Simulation summary

1. amorphous InGaZnO4 of low density (5.53 g/cm³), O atom (neighbours Zn at 1.91 Å (which has 5 O), Zn at 1.95 Å (5 O), In at 2.19 Å (6 O), In at 2.49 Å (5 O)), defect-free, quenched sample 7, 1 eV broadening, energy scale calibrated to ZnO's measured peak: r2SCAN with a full core hole (remark: such values missed their lab check; a learned potential made the glass) peak energy of the O K-edge absorption (5th of 5 peaks) 544.8 eV